vacuum-separated Hf0.5Zr0.5O2 (101) slab containing 8 cation planes and constructed from the non-centrosymmetric orthorhombic structure (space group Pca2_1), polar axis: c, ordering: alternate Hf/Zr planes, surface substitution: O → 2 Cl, count on each face: 1 per 37 Å² cell by r2SCAN+rVV10 (remark: not checked against measurements; it may have no barrier to the lower form; only metastable) → mean cation Bader charge in cation layer 1 (counted from the polarization's positive face) 2.58 e, mean cation Bader charge in cation layer 2 (counted from the polarization's positive face) 2.64 e, mean cation Bader charge in cation layer 3 (counted from the polarization's positive face) 2.67 e, mean cation Bader charge in cation layer 4 (counted from the polarization's positive face) 2.67 e, mean cation Bader charge in cation layer 5 (counted from the polarization's positive face) 2.67 e, mean cation Bader charge in cation layer 6 (counted from the polarization's positive face) 2.68 e